First-principles data

formula	space group	system	method	remark	result
monoclinic ZrO2	P2_1/c, No. 14	tantalum-chlorine pair (TaZr–ClO), most stable geometry for each charge state	DD-r2SCAN	the supercell may bias an open shell's anisotropy; not checked against measurements	lowest eigenvalue of the elastic dipole tensor in charge state 0 (positive for lattice expansion) -2.9 eV; intermediate eigenvalue of the elastic dipole tensor in charge state 0 (positive for lattice expansion) 3.0 eV; largest principal value of the elastic dipole tensor in charge state 0 (positive for lattice expansion) 17.8 eV
a 6-atom Re cluster on hydroxylated α-Al2O3(0001), with 15.3 bridging OH per nm²	-	-	r2SCAN+rVV10	this method missed its lab check; reactions weren't searched for, so a lower one may exist	ΔE (surface-bond-breaking vs lowest-energy intact configuration) -2.09 eV
SiH3SiH2 on Si-terminated CoSi2(111) with 1.8 preadsorbed PF3 per nm²	-	surface cell area 1.12 nm²	r2SCAN+rVV10//rev-vdW-DF2	the same calculation in rev-vdW-DF2 missed its lab check on clean surfaces; an adsorbed state may be short-lived; a bond is so stretched that an adsorbate may be little more than its pieces	adsorption energy penalty vs. the clean surface (positive = weaker binding) 0.64 eV
clean Al(100) surface after addition of 3.1 Cl/nm²	-	recoil ejection of AlCl from the surface, kick along the outward normal to the group fragment of 1 Al and 1 Cl as a whole with ligands that it shared with its neighbours, which has 6 Al-Al and 1 Cl-Al bonds to the surface and whose Al lies 3.98 Å below the highest atom, 1.27 nm² cell at 0 K, one trajectory after a recoil of 4.351 eV	r2SCAN molecular dynamics	-	kinetic energy of the fragment of 1 Al and 1 Cl along the normal (at 159.24 fs) 0.47 eV; kinetic energy of the fragment of 1 Al and 1 Cl along the normal (at 202.1 fs) 0.35 eV; kinetic energy of the fragment of 1 Al and 1 Cl along the normal (at 252.74 fs) 0.30 eV; kinetic energy of the fragment of 1 Al and 1 Cl along the normal (at 307.28 fs) 0.30 eV; kinetic energy of the fragment of 1 Al and 1 Cl along the normal (at 357.93 fs) 0.29 eV
bare Ni(111)	-	ordered monolayer of the sulfonic acid C4H10O3S (R-SO3H → RSO3* + ½ H2, R = butyl), 3.85 molecules per nm², 1 per cell	optB88-vdW on rev-vdW-DF2 geometries	not checked against measurements; uncertain by about 0.2 μB	adsorption-induced change in the spin magnetic moment of the ferromagnetic slab 0.2 μB per molecule
Ge–Te oxidation by Br2(aq) in GeTe modeled as the GeH2(OH)-TeGeH3 cluster	-	with 3 more explicit water molecules and 1 mol dm⁻³ etchant, oxidation in more than one step, not the most favourable route found	LC-ωPBE-D3(BJ)/SMD//B3LYP-D4	this method missed its lab check; rough, as a constrained structure stands in for a saddle	overall free-energy barrier ΔG‡ (25 °C, largest climb from the reactants or any earlier minimum) 24.0 kJ mol⁻¹
Au	Fm-3m	F migration by the interstitial mechanism	RPBE on rescaled r2SCAN geometries	not checked against measurements	migration barrier for 3D diffusion without ZPE correction 0.35 eV; activation energy for three-dimensional migration including r2SCAN zero-point energy 0.34 eV
zincblende SiGe	-	interstitial zinc (Zn_i), an ordered alloy, charge +1, spin 1/2, about Td symmetry, nucleus: Ge with 4 Si at 2.40 Å, 4.81 Å from the atom with the most spin, mean of 4 alike	HSE06 hybrid DFT	the isotropic part lacks core polarization	smallest-magnitude principal value of the ⁷³Ge hyperfine tensor -3.44 MHz; ⁷³Ge hyperfine principal value A_2 (ordered by magnitude) -3.44 MHz; germanium-73 hyperfine interaction along the principal axis of strongest coupling -3.65 MHz
dissociation of adsorbed SiH2I2 into adsorbed SiH2I and I on the Si-terminated C54-TiSi2(111) surface precovered with 3.7 N(CH3)2/nm²	-	surface cell area 1.36 nm²	rev-vdW-DF2	this method missed its lab check on clean surfaces' barriers; the layer rearranges into a higher form than its reference, and a lower one may exist; any barrier to entering the layer is left out	transition-state energy referenced to the vapor-phase reactant 0.19 eV
ZnO	-	sodium-copper pair (NaZn–CuZn), charge -1, spin 1/2, about Cs symmetry, nucleus: Cu with 4 O at 1.86 to 2.00 Å, part of the defect and with the most spin	HSE06 hybrid DFT	transition-metal guests' couplings missed their lab check; the orbital term is left out, and may be large	⁶³Cu anisotropic hyperfine constant b (A∥ = a + 2b) 251 MHz
the aqueous cleavage of the B-O bond of B(OH)2-OPO(OH)2 (a cluster model of borophosphosilicate glass) by H3PO4	-	3 further explicit waters, etchant at 1 mol/L, associative path	PBE0-D3(BJ)/SMD//B3LYP-D4	this method missed its lab check; the change with temperature is unreliable; a lower path may exist	log10(k_Eyring/s⁻¹) per bond at 80 °C with 1 mol/L etchant 9.2; log10(k_Eyring/s⁻¹) per bond at 160 °C with 1 mol/L etchant 8.2
wurtzite AlN	P63mc	B on Al's site next to B on Al's site, charge -1, spin 1/2, about C1 symmetry, nucleus: Al with 4 N at 1.89 to 1.92 Å, 3.1 Å from the atom with the most spin	PBEsol on HSE06 geometries	this charge is never the stable one; the isotropic part lacks core polarization	a_iso(²⁷Al) 29.3 MHz; b(²⁷Al) = (A_∥ − A_iso)/2 1.54 MHz
the aqueous reaction H2O + Si(OH)2(OSiH3)(CH2CH2CF3) → SiH3(OH) + Si(OH)3(CH2CH2CF3)	-	undissociated molecules at 1 mol/L in pure water, no explicit solvent	ωB97M-V/SMD//B3LYP-D4	checked against only a few measurements	ΔG of reaction (25 °C) 7.5 kJ mol⁻¹; electronic reaction energy ΔE 19.7 kJ mol⁻¹
c-In2O3	-	vacancy-gallium pair (VIn–GaIn), on In bonded to 6 O at 2.19 Å on average and In bonded to 6 O at 2.19 Å on average, magnetization 1 μB per cell at charge 0 and 0 μB per cell at charge -1	HSE06 hybrid DFT	-	ΔQ (0/-1) 3.38 amu^½ Å; largest atomic displacement between the 0 and -1 charge states 0.14 Å
aqueous cleavage of the Si-N bond of Si(OPO(OH)2)(OH)2-NHSiH3 (a cluster model of nitride in phosphoric acid) by HF with H3PO4	-	associative mechanism, not the lowest pathway located, 3 additional explicit waters, preformed etchant complex at 1 mol/L	r2SCAN-D4/SMD//B3LYP-D4	this method missed its lab check; ωB97M-V's Si-N barriers are far below those from measured etch rates	overall free-energy barrier ΔG‡ (25 °C, largest climb from the reactants or any earlier minimum) 25.0 kJ mol⁻¹
amorphous In-Zn oxide (In:Zn = 2:1)	-	O atom (bonded to 3 In and 1 Zn; 3.36 Å from the defect) at an O vacancy with one H 3.8 Å away (charge -1; as H on metal; the missing O was bonded to 3 In and 1 Zn; the metals nearest to the vacant site are Zn at 1.8 Å, In at 1.8 Å, In at 2.2 Å, Zn at 2.9 Å and In at 3.2 Å)	HSE06 on r2SCAN geometries	such values missed their lab check; a learned potential made the glass; it may ionize in a larger cell; metals trap two of the electrons, and in HSE06 such forms are almost never as stable as charge +1	C_Q(¹⁷O) 3.97 MHz
silicon nitride cluster model SiF3-NHSiH3 in the second intermediate state of its Si–N bond-breaking reaction with H3PO4 in water	-	no further explicit waters, etchant at 1 mol/L, associative path; at this point: adduct	B3LYP-D4/C-PCM	-	Si–N distance to the leaving group 1.933 Å; new-bond length d(Si–O) 1.674 Å; angle of the new bond relative to the bond to the leaving group 86 °
the aqueous cleavage of the Si-O bond of Si(CH=CH2)(CH3)2-OSiH3 (a cluster model of a silylated oxide or low-k film) by water	-	3 further explicit waters, in pure water, direct path with no adduct	ωB97M-V/SMD//B3LYP-D4	this method missed its lab check	gas-phase electronic contribution to the activation free energy at 25 °C 122.7 kJ mol⁻¹; implicit solvation term in ΔG‡ (25 °C) -34.2 kJ mol⁻¹; ZPE contribution to ΔG‡ at 25 °C -1.0 kJ mol⁻¹; thermal enthalpy part of the Gibbs energy barrier at 25 °C -4.4 kJ mol⁻¹; entropy term (-TΔS) of the free energy barrier at 25 °C 54.3 kJ mol⁻¹
Al7BN8	Cm	interstitial Ta, an ordered alloy	DD-RSH-CAM	a lower state may be missing; the guest may have taken a host atom's site; spin-orbit coupling matters here, and is left out; less sure for a partly filled d or f shell; this method missed its lab check	(3+/2+) CTL above the VBM 3.09 eV; (3+/2+) CTL below the CBM 2.81 eV; (2+/0) CTL above the VBM 3.47 eV; (2+/0) CTL below the CBM 2.42 eV
hydrogenated amorphous SiC with 42 atomic percent hydrogen (simulated as Si40C44H60)	-	reaction Si-CH3 + HBr → Si-Br + CH4 of one molecule with one Si-CH3 bond, at one Si–C bond, 1.87 Å long, picked to give a low transition state, the attacked Si bound to 1 H and 3 C and the leaving C bound to 3 H and 1 Si at 107°, 112° and 114° to the bond	r2SCAN+rVV10	the glass is a bond-switching model; a higher saddle may lie on the way	ZPE correction to the TS energy (relative to the gas-phase molecule and the empty glass) 0.04 eV
SiO2 (amorphous, OH surface density 4.1/nm²)	-	etch step (*O)3SiF + HBr(g) → (*O)2SiBrF + *OH (HBr breaking the Si-O back bond), reacting Si: initial d(Si-F) = 1.58 Å, d(Si-O) = 1.60, 1.61, 1.63 Å, 1.63 Å bond broken, 1.45 nm² supercell	r2SCAN+rVV10	one patch of a glass that a learned potential made; one site of one small amorphous model; the reference surface relaxed to a lower form; the surface is metastable, as it has a lower form; so low a frequency is only rough	lower bound on the imaginary frequency of the transition state 65 cm^-1
GaN	-	oxygen-lithium pair (ON–LiGa), μ_tot(q = 0) = 1 μB, μ_tot(q = -1) = 0 μB	DD-r2SCAN + one-dimensional multiphonon theory with HSE06 coupling	from an extrapolated curve; near or past the s-wave limit, so it only shows fast capture; such values missed their lab check badly, and real capture can be far faster	σ_p (direct multiphonon, 300 K, q = -1) 1.4e-14 cm²
3C-SiC	F-43m	Au on Si's site, 3C polytype, charge +2, spin 1/2, about C3v symmetry, nucleus: Si with 4 C at 1.87 to 1.88 Å, 5.03 Å from the atom with the most spin, mean of 3 alike	r2SCAN on HSE06 geometries	-	N↑ − N↓ in the atom's Voronoi cell 0.011 electrons
Al(C2H5)3(ads) on (Al,Rh)-terminated RhAl(110) (Rh precoverage = 15.8 atoms/nm²)	-	surface cell area 1.01 nm²	RPBE//rev-vdW-DF2	the same calculation in rev-vdW-DF2 missed its lab check on clean surfaces; an adsorbed state may be short-lived; it may split as it lands	E_ads (negative if bound) -1.20 eV; adsorption energy penalty vs. the clean surface (positive = weaker binding) -1.04 eV
InGaZnO4 (amorphous, surface OH: 6.9 nm⁻²)	-	band of the Ga-O stretch of OH bonded to Ga (one mode per cell) at the reacting site before the step O-H* + Si2Cl6 → O-Si(SiCl3)Cl2* + HCl (SiCl3 = trichlorosilyl), cell area 1.2 nm²	r2SCAN+rVV10	one small patch, and a learned potential made the glass	mean internuclear distance r of the bonds taking part in the stretch 1.789 Å; k_∥ (Cartesian, interatomic, along the bond) 19.9 eV/Å²
short-circuited RuO2(100)/Pca2_1-Hf0.5Zr0.5O2(001)/RuO2(100) heterostructure with each electrode terminated by its O plane	-	8 cation planes thick, ordered alloy, rutile RuO2 strained to fit the film, abrupt single-domain model, polarization counted from cubic fluorite, with 1/2 O added for each outermost cation at its top interface	TASK on r2SCAN+rVV10 geometries	not checked against measurements; sensitive to spin; such voltages were far off in lab checks, mostly with the wrong sign	V_bi at D = 0 (top electron barrier minus bottom) 1.59 V
Zr(NEtMe)4 adsorbed on hydroxylated bixbyite Y2O3(111), with 3.1 bridging OH per nm²	-	non-dissociative adsorption, θ = 0.52 nm⁻²	ωB97M-V//r2SCAN+rVV10	not checked against measurements	adsorption energy E_ads (negative = exothermic) -2.45 eV
C adatom on the stepped Rh(211) surface	-	lowest-energy site at a coverage of 1.4 C/nm²	BEEF-vdW on rescaled rev-vdW-DF2 geometries	the same calculation in rev-vdW-DF2 missed its lab check on pure metals	E_ad for CH4(g) → C(ad) + 2 H2(g) (E_ad < 0 exothermic) 1.09 eV
amorphous GaZnO_x (Ga/Zn = 2/1)	-	O atom (bonded to 2 Ga and 1 Zn at 1.83 to 1.91 Å), defect-free, melt-quenched sample 7	LAK on r2SCAN geometries	such values missed their lab check; a learned potential made the glass	C_Q(¹⁷O) 3.60 MHz
orthorhombic Sb2S3	-	interstitial fluorine (F_i)	DD-RSH-CAM	a lower state may be missing; the guest may have taken a host atom's site; a further charge may be stable; this method missed its lab check	most positive stable charge state 5 e
gas-phase dissociation BMe2(CH2Ph) → BMe2 + CH2Ph	-	-	CCSD(T)//ωB97X-D3(BJ)	not checked against measurements	BDE(0 K) 3.93 eV
third transition state in the aqueous cleavage of the Si-Si bond of Si(OH)2-Si on an edge of a ten-atom cage cut from silicon and capped with H, as on a (100) face (a cluster model of silicon) by water (helped by NH3)	-	3 further explicit waters, etchant at 1 mol/L, associative path; at this point: H transfer	B3LYP-D4/C-PCM	-	Si–Si_LG distance (LG: leaving group) 4.201 Å; imaginary frequency magnitude 1126 cm^-1